PBEsol gives MgTa2O5 in Cmcm a near-Fermi-level density of states (DOS, window half-width ≈ 0.4 eV) of 0.136 states/eV per atom.
LAK gives Sc6Pt4AlGa in C2/m a near-Fermi-level density of states (DOS, window half-width ≈ 0.4 eV) of 0.529 states/eV per atom.